Calculated properties

We ran GGA-PBE on the 4H-SiC (10$\bar{1}$0) surface (d$_{slab}$ = 5.4 Å, hydrogen termination) and found that its E$_{surf}$ with the bulk solid and H$_{2}$ molecules as reference states is -0.069 J m⁻².

We ran GGA-PBEsol on the α-Sn (1 1 1) surface (#227) (d$_{slab}$ = 11.3 Å, hydrogen termination) and found that its E$_{surf}$ with the bulk solid and H$_{2}$ molecules as reference states is 0.395 J m⁻².

When the tetragonal ordered Si$_{0.5}$Ge$_{0.5}$ (1 0 0) surface (#119) (d$_{slab}$ = 7.9 Å, hydrogen termination) is calculated with SevenNet-l3i5 (machine-learned potential), the E$_{surf}$ with the bulk solid and H$_{2}$ molecules as reference states is 0.295 J m⁻².

When the trigonal ordered Ge$_{0.75}$Sn$_{0.25}$ (10$\bar{1}$0) surface (#164) (d$_{slab}$ = 14.4 Å, hydrogen termination) is calculated with GGA-PBEsol, the E$_{surf}$ with the bulk solid and H$_{2}$ molecules as reference states is 0.325 J m⁻².

We ran GGA-PBEsol on the diamond cubic Si (0 0 1) surface (#227) (d$_{slab}$ = 5.4 Å, hydrogen termination) and found that its E$_{surf}$ with the bulk solid and H$_{2}$ molecules as reference states is 0.488 J m⁻².

When the zinc-blende Sn$_{0.5}$Ge$_{0.5}$ (1 1 0) surface (d$_{slab}$ = 6.6 Å, hydrogen termination) is calculated with PET-OMAD-S (machine-learned potential), the E$_{surf}$ with the bulk solid and H$_{2}$ molecules as reference states is 0.414 J m⁻².

We ran GGA-PBE on the tetragonal SnSi$_{2}$Ge$_{3}$ (1 0 0) surface (#119) (d$_{slab}$ = 8.1 Å, hydrogen termination) (remark: doubtful: it includes the strain energy of another functional's geometry) and found that its E$_{surf}$ with the bulk solid and H$_{2}$ molecules as reference states is 0.150 J m⁻².

We ran GGA-PBE on the trigonal ordered Sn$_{0.5}$Ge$_{0.25}$Si$_{0.25}$ (11$\bar{2}$0) surface (#156) (d$_{slab}$ = 4.3 Å, hydrogen termination) and found that its E$_{surf}$ with the bulk solid and H$_{2}$ molecules as reference states is 0.194 J m⁻².